Computed values

formula & symmetry & theory & magnetic moment per atom [μB/atom] \\
\hline
Fe$_{13}$Sn$_{3}$ & Pm$\bar{3}$m & OFR2 & 1.86 \\